Ti5Mg2 (C2/m) (+1.5% uniaxial strain along [010]) was studied in r²SCAN, where its largest Mg–ligand distance in the first coordination shell equals 3.024 Å and its avg. transverse strain εT equals -0.594 %.
Within HSE, the magnesium silver aluminum selenide MgAgAlSe₃ (Cm) (-3% uniaxial strain along [010]) is found to have a largest Mg–ligand distance in the first coordination shell of 2.622 Å and an avg. transverse strain εT of 0.888 %.
Within r²SCAN, the magnesium molybdenum oxide Mg₂MoO₅ (Cmcm) (at 5 GPa) is found to have a largest Mg–ligand distance in the first coordination shell of 2.227 Å and a relative volume change of -3.512 %.
MgHgZn2Te4 (Amm2) (-2% biaxial strain in the (010) plane) was studied in HSE, where its largest Mg–ligand distance in the first coordination shell equals 2.772 Å and its strain perpendicular to the (010) plane equals 1.668 %.
Mg4TeSeS10 (P-1) (at 3 GPa) was studied in r²SCAN, where its largest Mg–ligand distance in the first coordination shell equals 3.075 Å and its relative volume change equals -5.522 %.
Mg6RhPt5 (Cmmm) (-1.5% uniaxial strain along [010]) was studied in r²SCAN, where its largest Mg–ligand distance in the first coordination shell equals 3.366 Å and its avg. transverse strain εT equals 0.709 %.
PbMg₂Se₂Te (Immm) (+0.75% uniaxial strain along [001]) was studied in HSE, where its largest Mg–ligand distance in the first coordination shell equals 3.055 Å and its avg. transverse strain εT equals -0.185 %.
the strontium magnesium silicide SrMgSi (Pnma) (-1% uniaxial strain along [100]) was studied in HSE, where its largest Mg–ligand distance in the first coordination shell equals 2.976 Å and its avg. transverse strain εT equals 0.189 %.
Within r²SCAN, Mg2Hf2SbAs (Cmcm) (-1% biaxial strain in the (001) plane) is found to have a largest Mg–ligand distance in the first coordination shell of 3.238 Å and a strain perpendicular to the (001) plane of 0.424 %.
Within r²SCAN, intermetallic Ba₂MgBi₂ (Cmc2₁) (-2.4% uniaxial strain along [010]) is found to have a largest Mg–ligand distance in the first coordination shell of 3.120 Å and an avg. transverse strain εT of 0.765 %.
intermetallic MgLaPtIn₃ (Pmma) (-4.5% biaxial strain in the (001) plane) was studied in r²SCAN, where its largest Mg–ligand distance in the first coordination shell equals 2.578 Å and its strain perpendicular to the (001) plane equals 4.315 %.
MgCdCoAs2O8 (P1) was studied in GGA-PBEsol, where its largest Mg–ligand distance in the first coordination shell equals 2.148 Å.